{"formula": "Co2CO", "sg": "P-6m2", "case": "on the lattice of Cr2CO", "xc": "PBEsol+U", "density of states within about 0.2 eV of the Fermi level [states/eV per atom]": 0.279, "mean Fermi velocity [10⁵ m/s]": 3.840, "spin polarisation near the Fermi level [%]": 25.40, "largest spin moment on one atom [μB]": 1.871}
{"formula": "Cd1 In2 Li1", "sg": "F4̄3m, no. 216", "xc": "PBEsol", "remark": "doubtful", "density of states within about 0.2 eV of the Fermi level [states/eV per atom]": 0.460, "mean Fermi velocity [10⁵ m/s]": 10.06}
{"formula": "Ni1 Ru1 Si4", "sg": "P4/mmm, no. 123", "xc": "PBE", "density of states within about 0.2 eV of the Fermi level [states/eV per atom]": 0.341}
{"formula": "Pt2 S1 Te1", "case": "2D form, -1% uniaxial strain along a shortest lattice vector", "xc": "r2SCAN", "density of states within about 0.2 eV of the Fermi level [states/eV per atom]": 0.521}